First-principles data

dicobalt hexacarbonyl tert-butylacetylene adsorbed on Ge(100)-(2×1), with one OH and one H on each dimer, and every OH on the same side of the row, coverage 0.78 per nm², intact by r2SCAN+rVV10 (remark: not checked against measurements) -> adsorption energy E<sub>ads</sub> (negative = exothermic) -0.83 eV
amorphous In-Zn oxide (In:Zn = 1:3), O atom (bonded to 1 In and 3 Zn; 3.22 Å from the defect) at an O vacancy holding one H (charge -1; as H on metal; the missing O was bonded to 1 In and 3 Zn; nearest metals In at 1.7 Å, Zn at 1.9 Å, Zn at 2.0 Å, Zn at 2.2 Å and Zn at 3.1 Å) by r2SCAN (remark: not checked against measurements; a learned potential made the glass; it may ionize in a larger cell; metals trap two of the electrons, and in HSE06 such forms are almost never as stable as charge +1; without the cell's charged background, about 0.2 eV higher per unit of positive charge; with the core hole its sign may differ) -> initial-state O 1s core-level shift (CLS) from the mean O binding energy in the defect-free film -0.07 eV, initial-state chemical shift of the O 1s XPS binding energy from the same atom's defect-free value -0.02 eV
gaseous Zr(NMe2)(OH)3, name: (dimethylamido)trihydroxozirconium by binary-encounter-Bethe (BEB) theory on G0W0 levels//ωB97X-D3(BJ) (remark: not checked against measurements) -> electron collisional ionisation rate coefficient in a Maxwellian plasma with kT_e = 2 eV 5.8e-16 m³/s, electron collisional ionisation rate coefficient in a Maxwellian plasma with kT_e = 3 eV 4.3e-15 m³/s, electron collisional ionisation rate coefficient in a Maxwellian plasma with kT_e = 5 eV 2.6e-14 m³/s, electron collisional ionisation rate coefficient in a Maxwellian plasma with kT_e = 10 eV 1.3e-13 m³/s
anti-aligned MgBr<sub>2</sub>-on-GaSe bilayer in the AbbA BaC registry, sites lettered from the bottom, anions in capitals, strained to a common lattice by LDA (remark: not checked against measurements) -> distance from the top atomic plane of the lower layer to the bottom atomic plane of the upper layer 3.176 Å, Δφ (electrostatic potential in vacuum, above minus below) 118.9 mV, interlayer shear phonon frequency with the layers treated as rigid 13.6 cm⁻¹, LB mode frequency (rigid-layer approximation) 28.5 cm⁻¹
amorphous In-Zn mixed oxide with a molar In-to-Zn ratio of 2:1, H atom (neighbours Zn at 1.74 Å (which has 4 O), In at 1.95 Å (3 O); nearest O at 2.47 and 2.54 Å) at an O vacancy with one H 3.3 Å away (charge -1; as H on metal; the missing O was bonded to 3 In and 1 Zn; the metals nearest to the vacant site are In at 1.8 Å, In at 1.9 Å, In at 2.0 Å, In at 3.4 Å and In at 3.5 Å) by r2SCAN (remark: such values missed their lab check, which had only other elements; a learned potential made the glass; metals trap two of the electrons, and in HSE06 such forms are almost never as stable as charge +1) -> ²H NMR quadrupolar coupling parameter C_Q 0.037 MHz, η<sub>Q</sub> 0.89
gaseous SeCl(NHtBu), name: (tert-butylamido)chloroselenium by ωB97M-V without VV10//ωB97X-D3(BJ) -> permanent dipole moment 2.93 D
Ti2AlN (P63/mmc), MAX-phase structure, in tension along [2-1-10], other stresses relaxed by r2SCAN (remark: not checked against measurements; approximate; only a few wavevectors were tested) -> soft-phonon-limited theoretical strength (true stress) 31.4 GPa, relative elongation ΔL/L<sub>0</sub> at the first loss of stability 18.6 %
Ruddlesden–Popper (RP) compound Ba<sub>5</sub>Hf<sub>4</sub>O<sub>13</sub>, stress-free, space group I4/mmm, the ideal Ruddlesden-Popper cell's axes a ≤ b by r2SCAN+rVV10 (remark: this method missed its lab check) -> soft-mode wavenumber along a 114 cm⁻¹, soft-mode frequency (E ∥ b) 114 cm⁻¹, frequency of the soft mode polarized along c 123 cm⁻¹, relative weight of the soft mode in the phonon part of the permittivity (E ∥ a) 0.29, soft-mode fraction of the ionic dielectric constant along b 0.29, relative weight of the soft mode in the phonon part of the permittivity (E ∥ c) 0.26